Simulation summary

According to HSEsol, iron(II,III) oxide (F4̄3m) has a maximum local spin moment of 3.803 μ_B. Measurements on Fe3O4 (Fd-3m) find an ordered moment of 3.82 μB (single crystal, for Fe, 298 K, A (tetrahedral) site, 1.2% Ti, room temperature uncertain).

At the PBEsol level, ZnCd₂HgO₄ (P3m1) shows a V/N of 15.2 Å³/atom.